{"compound": "α-cristobalite SiO2(101) with 4.9 OCH3 per nm²", "system": "reaction aniline → NHPh* + H* (by N-H scission, opening one of the surface's Si-O bonds), 1.63 nm² cell, gas at 10 Pa", "method": "transition-state theory on HSE06-D3(BJ)//r²SCAN+rVV10", "remark": "r2SCAN+rVV10 missed its lab check on sticking probabilities; the product can fall back, so it assumes a further step that takes 1 s; with estimated vibrations", "log10 of the net turnover frequency in s⁻¹ at 150 °C, neglecting competing reactions": -25.4, "log10 of the net turnover frequency in s⁻¹ at 250 °C, neglecting competing reactions": -23.5, "log10 of the net turnover frequency in s⁻¹ at 350 °C, neglecting competing reactions": -22.2, "log10 of the net turnover frequency in s⁻¹ at 450 °C, neglecting competing reactions": -21.2}
{"compound": "clean ruthenium (0001) surface", "system": "reaction Ru(tmm)(CO)3 → Ru(tmm)(CO)2* + CO* (Ru(tmm)(CO)3 = tricarbonyl(trimethylenemethane)ruthenium) at a full inhibitor layer of pyridine (bound by pyridine → pyridine*; 2.5 per nm²), less one molecule per cell,, 1.57 nm² cell, gas at 10 Pa", "method": "transition-state theory on r²SCAN+rVV10", "remark": "not checked against measurements; with estimated vibrations", "log10 of the net turnover frequency in s⁻¹ at 150 °C, neglecting competing reactions": 4.2, "log10 of the net turnover frequency in s⁻¹ at 250 °C, neglecting competing reactions": 4.2, "log10 of the net turnover frequency in s⁻¹ at 350 °C, neglecting competing reactions": 4.0}
{"compound": "a-Si3N4 surface bearing 4.3 NH2 groups and 4.3 NH groups per nm²", "system": "reaction N-H* + HfCp(OMe)3 → N-Hf(C5H5)(OMe)2* + MeOH (HfCp(OMe)3 = (cyclopentadienyl)trimethoxohafnium) at a full inhibitor layer of acetic acid (bound by AcOH + NH2* → C2H3O2* + NH3; 4.3 per nm²), 1.16 nm² cell, gas at 10 Pa", "method": "transition-state theory on HSE06-D3(BJ)//r²SCAN+rVV10", "remark": "not checked against measurements; its edge-sharing tetrahedra may be unusually reactive; one patch of a glass that a learned potential made; the slab has a lower form; with estimated vibrations", "log10 of the net turnover frequency in s⁻¹ at 150 °C, neglecting competing reactions": -16.5, "log10 of the net turnover frequency in s⁻¹ at 250 °C, neglecting competing reactions": -14.7, "log10 of the net turnover frequency in s⁻¹ at 350 °C, neglecting competing reactions": -13.5}
{"compound": "bare W(110)", "system": "reaction [C2H3O2]* + Ta(NMe2)5 → NMe2* + [C2H3O2]Ta(NMe2)4* (Ta(NMe2)5 = pentakis(dimethylamido)tantalum) at a full inhibitor layer of acetic acid (bound by AcOH → C2H3O2* + ½ H2; 7.4 per nm²), 1.48 nm² cell, gas at 10 Pa", "method": "transition-state theory on optB88-vdW//r²SCAN+rVV10", "remark": "not checked against measurements; a surface atom is drawn up, over an unknown barrier; from a constrained structure, not a true saddle; the final products' energy is unknown; with estimated vibrations", "log10 of the net turnover frequency in s⁻¹ at 150 °C, neglecting competing reactions": -88.9, "log10 of the net turnover frequency in s⁻¹ at 250 °C, neglecting competing reactions": -73.1, "log10 of the net turnover frequency in s⁻¹ at 350 °C, neglecting competing reactions": -62.3}
{"compound": "amorphous Al2O3 with 7.2 OH per nm²", "system": "reaction [CH3O3S]* + Mo(CO)6 → [CH3O3S]Mo(CO)5* + CO at a full inhibitor layer of methanesulfonic acid (bound by MeSO3H + OH* → CH3SO3* + H2O; 3.6 per nm²), 1.11 nm² cell, gas at 10 Pa", "method": "transition-state theory on ωB97M-V//r²SCAN+rVV10", "remark": "not checked against measurements; one patch of a glass that a learned potential made; the slab has a lower form; with estimated vibrations", "log10 of the net turnover frequency in s⁻¹ at 150 °C, neglecting competing reactions": -9.8, "log10 of the net turnover frequency in s⁻¹ at 250 °C, neglecting competing reactions": -7.8, "log10 of the net turnover frequency in s⁻¹ at 350 °C, neglecting competing reactions": -6.3}
{"compound": "clean molybdenum (110) surface", "system": "reaction MoCl5 → MoCl4* + Cl* at a full inhibitor layer of pyrrole (bound by pyrrole → C4H4N* + ½ H2; 4.6 per nm²), less one molecule per cell,, 1.54 nm² cell, gas at 10 Pa", "method": "transition-state theory on rev-vdW-DF2//r²SCAN+rVV10", "remark": "not checked against measurements; other bonds change too; the inhibitors move aside, over an unknown barrier; the product can fall back, so it assumes a further step that takes 1 s; with estimated vibrations", "log10 of the net turnover frequency in s⁻¹ at 250 °C, neglecting competing reactions": -0.6, "log10 of the net turnover frequency in s⁻¹ at 400 °C, neglecting competing reactions": -0.5, "log10 of the net turnover frequency in s⁻¹ at 550 °C, neglecting competing reactions": -0.4}
{"compound": "TiN(111) surface with 1 ML of NH at the lattice positions of the next N layer", "system": "reaction N-H* + SiMe3(NMe2) → N-SiMe3* + HNMe2 (SiMe3(NMe2) = (dimethylamino)trimethylsilane), 0.93 nm² cell, gas at 10 Pa", "method": "transition-state theory on rev-vdW-DF2//r²SCAN+rVV10", "remark": "this method missed its lab check on sticking probabilities", "log10 of the net turnover frequency in s⁻¹ at 150 °C, neglecting competing reactions": -28.8, "log10 of the net turnover frequency in s⁻¹ at 250 °C, neglecting competing reactions": -24.1, "log10 of the net turnover frequency in s⁻¹ at 350 °C, neglecting competing reactions": -20.9, "log10 of the net turnover frequency in s⁻¹ at 450 °C, neglecting competing reactions": -18.6}
{"compound": "amorphous HfO2 surface with an OH density of 6.7 nm⁻²", "system": "reaction OH* + benzotriazole → C6H4N3* + H2O, 1.19 nm² cell, gas at 10 Pa", "method": "transition-state theory on ωB97M-V//r²SCAN+rVV10", "remark": "r2SCAN+rVV10 missed its lab check on sticking probabilities; a lower path may exist; one patch of a glass that a learned potential made; other bonds change too; the product can fall back, so it assumes a further step that takes 1 s", "log10 of the net turnover frequency in s⁻¹ at 150 °C, neglecting competing reactions": -4.4, "log10 of the net turnover frequency in s⁻¹ at 250 °C, neglecting competing reactions": -3.2, "log10 of the net turnover frequency in s⁻¹ at 350 °C, neglecting competing reactions": -2.0, "log10 of the net turnover frequency in s⁻¹ at 450 °C, neglecting competing reactions": -1.3}